Computed values

crystal, space group, method, result
Ac₂FeIrO₈, "P1̄, no. 2", r2SCAN+U, DOS effective mass md* of the conduction band 6.2 m0; electron effective density of states (Nc) at 300 K 3.9e+20 cm⁻³; gap to the next-higher conduction band in the same spin channel 0.05 eV; effective hole mass 3.4 m0; hole DOS mass mdh 3.2 m0; valence band effective density of states Nv at 300 K 1.5e+20 cm⁻³
BrLi₅O₆, "C2/m, no. 12", r2SCAN, DOS effective mass md* of the conduction band 0.94 m0; electron effective density of states (Nc) at 300 K 2.3e+19 cm⁻³; energy separation between the two lowest conduction bands 4.39 eV; effective hole mass 2.5 m0; hole DOS mass mdh 3.8 m0; valence band effective density of states Nv at 300 K 1.9e+20 cm⁻³
LiLa2OsO6, P21/c, r2SCAN, DOS effective mass md* of the conduction band 3.2 m0; electron effective density of states (Nc) at 300 K 1.4e+20 cm⁻³; gap to the next-higher conduction band in the same spin channel 0.12 eV; effective hole mass 3.4 m0; hole DOS mass mdh 3.9 m0; valence band effective density of states Nv at 300 K 1.9e+20 cm⁻³
C₂₆H₂₄CoN₂O₁₂, "P1̄, no. 2", r2SCAN+rVV10, DOS effective mass md* of the conduction band 5.1 m0; electron effective density of states (Nc) at 300 K 2.9e+20 cm⁻³; gap to the next-higher conduction band in the same spin channel 0.04 eV; spin splitting between the conduction band edges 0.11 eV; hole DOS mass mdh 14 m0; valence band effective density of states Nv at 300 K 1.3e+21 cm⁻³
MgBeSi2P4, I-4, r2SCAN, DOS effective mass md* of the conduction band 0.41 m0; electron effective density of states (Nc) at 300 K 6.7e+18 cm⁻³; energy separation between the two lowest conduction bands 0.89 eV; effective hole mass 0.65 m0; hole DOS mass mdh 2.0 m0; valence band effective density of states Nv at 300 K 6.9e+19 cm⁻³
Rb₃S₃Zr, "C2/m, no. 12", r2SCAN+rVV10, DOS effective mass md* of the conduction band 0.75 m0; electron effective density of states (Nc) at 300 K 1.6e+19 cm⁻³; energy separation between the two lowest conduction bands 0.42 eV; effective hole mass 1.9 m0; hole DOS mass mdh 3.9 m0; valence band effective density of states Nv at 300 K 1.9e+20 cm⁻³
Ag₃AsF₆I₂, "C2/m, no. 12", r2SCAN+rVV10, DOS effective mass md* of the conduction band 0.39 m0; electron effective density of states (Nc) at 300 K 6.2e+18 cm⁻³; energy separation between the two lowest conduction bands 1.87 eV; effective hole mass 0.80 m0; hole DOS mass mdh 1.3 m0; valence band effective density of states Nv at 300 K 3.6e+19 cm⁻³
BaNb₁₀O₁₉Si, "P6₃, no. 173", r2SCAN, DOS effective mass md* of the conduction band 9.3 m0; electron effective density of states (Nc) at 300 K 7.1e+20 cm⁻³; gap to the next-higher conduction band in the same spin channel 0.00 eV; effective hole mass 8.2 m0; hole DOS mass mdh 8.0 m0; valence band effective density of states Nv at 300 K 5.7e+20 cm⁻³
Nd₂Se₅Zr, "Pnma, no. 62", r2SCAN, DOS effective mass md* of the conduction band 0.67 m0; electron effective density of states (Nc) at 300 K 1.4e+19 cm⁻³; energy separation between the two lowest conduction bands 0.35 eV; effective hole mass 0.54 m0; hole DOS mass mdh 0.53 m0; valence band effective density of states Nv at 300 K 9.6e+18 cm⁻³
CaF₆Ge, "P312, no. 149", r2SCAN, DOS effective mass md* of the conduction band 0.68 m0; electron effective density of states (Nc) at 300 K 1.4e+19 cm⁻³; energy separation between the two lowest conduction bands 2.78 eV; VB1–VB2 splitting 0.00 eV
CaMg5Sb4, P-3m1, r2SCAN+rVV10, DOS effective mass md* of the conduction band 1.4 m0; electron effective density of states (Nc) at 300 K 4.3e+19 cm⁻³; energy separation between the two lowest conduction bands 0.32 eV; effective hole mass 0.30 m0; hole DOS mass mdh 0.43 m0; valence band effective density of states Nv at 300 K 7.1e+18 cm⁻³
BeO₆PbSi₂, "C2/c, no. 15", r2SCAN, DOS effective mass md* of the conduction band 1.3 m0; electron effective density of states (Nc) at 300 K 3.9e+19 cm⁻³; energy separation between the two lowest conduction bands 0.87 eV; effective hole mass 4.6 m0; hole DOS mass mdh 6.7 m0; valence band effective density of states Nv at 300 K 4.4e+20 cm⁻³
K2CdUS4, P2/m, r2SCAN+rVV10, DOS effective mass md* of the conduction band 3.4 m0; electron effective density of states (Nc) at 300 K 1.6e+20 cm⁻³; gap to the next-higher conduction band in the same spin channel 0.11 eV; spin splitting between the conduction band edges 0.81 eV; effective hole mass 2.1 m0; hole DOS mass mdh 4.1 m0
CuPO4, I-4, r2SCAN, DOS effective mass md* of the conduction band 6.1 m0; electron effective density of states (Nc) at 300 K 3.8e+20 cm⁻³; effective hole mass 2.3 m0; hole DOS mass mdh 4.4 m0; valence band effective density of states Nv at 300 K 2.3e+20 cm⁻³; VB1–VB2 splitting 0.00 eV
F₁₂P₂Sr, "P4̄m2, no. 115", r2SCAN+rVV10, DOS effective mass md* of the conduction band 0.64 m0; electron effective density of states (Nc) at 300 K 1.3e+19 cm⁻³; energy separation between the two lowest conduction bands 1.68 eV; effective hole mass 6.7 m0; hole DOS mass mdh 11 m0; valence band effective density of states Nv at 300 K 8.9e+20 cm⁻³
Cl₆PuSr, "R3̄, no. 148", r2SCAN+rVV10, DOS effective mass md* of the conduction band 10 m0; electron effective density of states (Nc) at 300 K 8.2e+20 cm⁻³; gap to the next-higher conduction band in the same spin channel 0.32 eV; spin splitting between the conduction band edges 1.04 eV; effective hole mass 5.6 m0; hole DOS mass mdh 3.6 m0
ordered LaIn₀.₅Ga₀.₅O₃, "P2₁/c, no. 14", r2SCAN, DOS effective mass md* of the conduction band 0.52 m0; electron effective density of states (Nc) at 300 K 9.3e+18 cm⁻³; energy separation between the two lowest conduction bands 1.31 eV; effective hole mass 3.4 m0; hole DOS mass mdh 8.5 m0; valence band effective density of states Nv at 300 K 6.3e+20 cm⁻³
C₅H₇O₂Tl, "Iba2, no. 45", r2SCAN+rVV10, DOS effective mass md* of the conduction band 2.8 m0; electron effective density of states (Nc) at 300 K 1.2e+20 cm⁻³; energy separation between the two lowest conduction bands 0.07 eV; effective hole mass 9.0 m0; hole DOS mass mdh 13 m0; valence band effective density of states Nv at 300 K 1.2e+21 cm⁻³
KAlH2, Cmcm, r2SCAN, DOS effective mass md* of the conduction band 0.50 m0; electron effective density of states (Nc) at 300 K 9e+18 cm⁻³; energy separation between the two lowest conduction bands 0.73 eV; effective hole mass 0.37 m0; hole DOS mass mdh 5.9 m0; valence band effective density of states Nv at 300 K 3.6e+20 cm⁻³
Ag₂BeSiTe₄, "I4̄, no. 82", r2SCAN+rVV10, DOS effective mass md* of the conduction band 0.57 m0; electron effective density of states (Nc) at 300 K 1.1e+19 cm⁻³; energy separation between the two lowest conduction bands 1.21 eV; effective hole mass 0.44 m0; hole DOS mass mdh 0.44 m0; valence band effective density of states Nv at 300 K 7.2e+18 cm⁻³
SrV3O7, Pnma, r2SCAN+U, DOS effective mass md* of the conduction band 14 m0; electron effective density of states (Nc) at 300 K 1.3e+21 cm⁻³; gap to the next-higher conduction band in the same spin channel 0.00 eV; effective hole mass 10 m0; hole DOS mass mdh 13 m0; valence band effective density of states Nv at 300 K 1.1e+21 cm⁻³
NiNp₃O₁₂Rb₂, "R3̄m, no. 166", r2SCAN, DOS effective mass md* of the conduction band 22 m0; electron effective density of states (Nc) at 300 K 2.5e+21 cm⁻³; gap to the next-higher conduction band in the same spin channel 0.00 eV; spin splitting between the conduction band edges 0.03 eV; hole DOS mass mdh 22 m0; valence band effective density of states Nv at 300 K 2.6e+21 cm⁻³
C₆H₉NO₄, "P2₁2₁2₁, no. 19", r2SCAN+rVV10, DOS effective mass md* of the conduction band 5.6 m0; electron effective density of states (Nc) at 300 K 3.3e+20 cm⁻³; energy separation between the two lowest conduction bands 0.00 eV; effective hole mass 4.9 m0; hole DOS mass mdh 6.0 m0; valence band effective density of states Nv at 300 K 3.7e+20 cm⁻³
RbKSiS3, C2/m, r2SCAN+rVV10, DOS effective mass md* of the conduction band 1.1 m0; electron effective density of states (Nc) at 300 K 3e+19 cm⁻³; energy separation between the two lowest conduction bands 0.87 eV; effective hole mass 4.4 m0; hole DOS mass mdh 4.1 m0; valence band effective density of states Nv at 300 K 2.1e+20 cm⁻³
Na2SrZn2O4, C2/m, r2SCAN, DOS effective mass md* of the conduction band 0.41 m0; electron effective density of states (Nc) at 300 K 6.5e+18 cm⁻³; energy separation between the two lowest conduction bands 3.26 eV; effective hole mass 3.2 m0; hole DOS mass mdh 4.7 m0; valence band effective density of states Nv at 300 K 2.6e+20 cm⁻³
Sb₄Sr₅, "Cmce, no. 64", r2SCAN+rVV10, DOS effective mass md* of the conduction band 3.6 m0; electron effective density of states (Nc) at 300 K 1.7e+20 cm⁻³; energy separation between the two lowest conduction bands 0.00 eV; effective hole mass 0.68 m0; hole DOS mass mdh 1.0 m0; valence band effective density of states Nv at 300 K 2.5e+19 cm⁻³
CaNaS₄Ta, "P2₁/m, no. 11", r2SCAN+rVV10, DOS effective mass md* of the conduction band 1.5 m0; electron effective density of states (Nc) at 300 K 4.4e+19 cm⁻³; energy separation between the two lowest conduction bands 0.29 eV; effective hole mass 1.2 m0; hole DOS mass mdh 2.1 m0; valence band effective density of states Nv at 300 K 7.6e+19 cm⁻³
Ga₂SeTe₂, "Cc, no. 9", r2SCAN+rVV10, DOS effective mass md* of the conduction band 0.18 m0; electron effective density of states (Nc) at 300 K 1.9e+18 cm⁻³; energy separation between the two lowest conduction bands 0.30 eV; effective hole mass 0.53 m0; hole DOS mass mdh 0.97 m0; valence band effective density of states Nv at 300 K 2.4e+19 cm⁻³
La3PtGa5O14, P321, r2SCAN, DOS effective mass md* of the conduction band 13 m0; electron effective density of states (Nc) at 300 K 1.2e+21 cm⁻³; energy separation between the two lowest conduction bands 0.04 eV; effective hole mass 3.1 m0; hole DOS mass mdh 7.9 m0; valence band effective density of states Nv at 300 K 5.5e+20 cm⁻³
AcCe₂O₈U, "Pmmm, no. 47", r2SCAN+U, DOS effective mass md* of the conduction band 8.2 m0; electron effective density of states (Nc) at 300 K 5.9e+20 cm⁻³; gap to the next-higher conduction band in the same spin channel 0.00 eV; effective hole mass 20 m0; hole DOS mass mdh 11 m0; valence band effective density of states Nv at 300 K 8.8e+20 cm⁻³
Ca₃NpO₆, "R3̄, no. 148", r2SCAN, DOS effective mass md* of the conduction band 24 m0; electron effective density of states (Nc) at 300 K 3e+21 cm⁻³; gap to the next-higher conduction band in the same spin channel 0.00 eV; spin splitting between the conduction band edges 0.01 eV; hole DOS mass mdh 35 m0; valence band effective density of states Nv at 300 K 5.2e+21 cm⁻³
O₄PdSm₂, "Cmce, no. 64", r2SCAN, DOS effective mass md* of the conduction band 4.1 m0; electron effective density of states (Nc) at 300 K 2.1e+20 cm⁻³; energy separation between the two lowest conduction bands 3.09 eV; effective hole mass 2.1 m0; hole DOS mass mdh 13 m0; valence band effective density of states Nv at 300 K 1.2e+21 cm⁻³